Calculated properties

## Re3Ir4Cu (P-6m2)
r2SCAN results
magnetic moment: 0.0 μB per atom

## O3-NaCrO2 (R-3m)
r²SCAN+U results
magnetic moment: 0.0 μB per atom

## BaCu2In (R-3m)
PBEsol results
magnetic moment: 0.0 μB per atom

## Na2CaHg (P4mm)
r²SCAN+rVV10 results
magnetic moment: 0.0 μB per atom

## Ti2Ge2SbTe (P4/nmm)
r2SCAN results
magnetic moment: 0.0 μB per atom

## Li2PtH2 (I4/mmm)
r²SCAN+D4 results
magnetic moment: 0.0 μB per atom

## NaLuPd6B2 (Fm-3m)
r2SCAN results
magnetic moment: 0.0 μB per atom

## SrRh2Zn2 (I4/mmm)
r2SCAN results
magnetic moment: 0.0 μB per atom

## Lu2Cu2Pb (Cmmm)
r²SCAN+rVV10 results
magnetic moment: 0.0 μB per atom

## Sr2Mg2Rh (P21/m)
r2SCAN results
magnetic moment: 0.0 μB per atom

## La3PbH (Pm-3m)
PBEsol results
magnetic moment: 0.0 μB per atom

## CaMg2Ga2 (I4/mmm)
r2SCAN results
magnetic moment: 0.0 μB per atom

## Pb3SnS4 (R3m)
r2SCAN results
magnetic moment: 0.0 μB per atom

## CaBN (C2/m)
r2SCAN results
magnetic moment: 0.0 μB per atom

## Cs4Sn7Sb12 (P-43n)
r²SCAN+rVV10 results
magnetic moment: 0.0 μB per atom

## MoN (P63/mmc)
r2SCAN results
magnetic moment: 0.0 μB per atom

## Y2PdTe6 (C2/m)
r²SCAN+rVV10 results
magnetic moment: 0.0 μB per atom

## Zn2HfTiN4 (I-4)
r2SCAN results
magnetic moment: 0.0 μB per atom

## Ta2BC (Cmcm)
r2SCAN results
magnetic moment: 0.0 μB per atom

## Ca4Ga3Al3O13 (P-43n)
r2SCAN results
magnetic moment: 0.0 μB per atom

## NaMg2AgP (P4/nmm)
r²SCAN+rVV10 results
magnetic moment: 0.0 μB per atom

## Zr2Se (Pnnm)
r2SCAN results
magnetic moment: 0.0 μB per atom

## TlBiSeF2 (P3m1)
r²SCAN+rVV10 results
magnetic moment: 0.0 μB per atom

## AuSe6Cl2 (P-1)
rev-vdW-DF2 results
magnetic moment: 0.0 μB per atom

## Li(NH3)I (Cmc21)
vdW-DF3-opt2 results
magnetic moment: 0.0 μB per atom

## K2TeI2Cl4 (I4/m)
r²SCAN+rVV10 results
magnetic moment: 0.0 μB per atom

## InGaSe3 (P61)
r2SCAN results
magnetic moment: 0.0 μB per atom

## KAlTiO4 (Pnn2)
r2SCAN results
magnetic moment: 0.0 μB per atom

## Rb3TaO4 (C2)
r2SCAN results
magnetic moment: 0.0 μB per atom

## Ho4Sn3S12 (R3c)
r²SCAN+rVV10 results
remark: 4f moments left out
magnetic moment: 0.0 μB per atom

## MgAu2 (I4/mmm)
r2SCAN results
magnetic moment: 0.0 μB per atom

## Mg6Ir7Al16 (Fm-3m)
r2SCAN results
magnetic moment: 0.0 μB per atom